Within TASK on r²SCAN geometries, Ta-doped SnO₂ (P42/mnm, 2.08% of Sn sites substituted, 5.7×10²⁰ cm⁻³) (periodic dopants in charge state q = 0, undoped lattice parameters from r2SCAN, w/o SOC) (remark: not checked against measurements) is found to have a mean energy of the second-lowest Ta d level in the conduction band (above the valence band edge) of 4.89 eV, a bottom of the second-lowest Ta d level in the conduction band (above the valence band edge) of 4.64 eV, a top of the second-lowest Ta d level in the conduction band (above the valence band edge) of 5.06 eV, a filling of the second-lowest Ta d level in the conduction band of 0.0 % and a share on Ta of the second-lowest Ta d level in the conduction band of 63 %.